| crystal | case | method | remark | result |
|---|---|---|---|---|
| Si(001)/Si4O5N2 system | Si dangling bond (backed by three Si, a centre of the Pb family) with P in place of the Si near the interface, z = 0.9 Å into Si, with z = 0 at interface 1 | HSE | one site in one model; not checked against measurements | passivation reaction energy (negative if exothermic) exchanging atoms with black P and Si (Fermi level at mid-gap of Si) -1.41 eV |
| P-for-Si substitution at an undercoordinated Si site (three Si–N back bonds, one dangling bond) near the interface in SiO2-capped Si3N4 | 6.8 Å into the a-Si3N4 from interface 1 | r²SCAN | one site in one model; not checked against measurements | passivation reaction energy (negative if exothermic) exchanging atoms with black P and Si (Fermi level at mid-gap of amorphous Si3N4) 1.86 eV |